Computed values

tetragonal Cs5AuO2S (space group P4/mmm) by hybrid DFT (HSE06) (remark: without LO-TO splitting) -> highest phonon wavenumber at q = 0 (without LO–TO splitting) 585 1/cm
Ti2Ni2Si (space group Immm) by DFT (PBEsol) (remark: without LO-TO splitting) -> highest phonon wavenumber at q = 0 (without LO–TO splitting) 470 1/cm
tetragonal Al3AsSb2 (space group I-4m2), +1.5% uniaxial strain parallel to [001] by DFT (PBEsol) (remark: without LO-TO splitting) -> highest phonon wavenumber at q = 0 (without LO–TO splitting) 349 1/cm
hexagonal cesium arsenate (space group P6_3) by hybrid DFT (HSE06) (remark: without LO-TO splitting) -> highest phonon wavenumber at q = 0 (without LO–TO splitting) 806 1/cm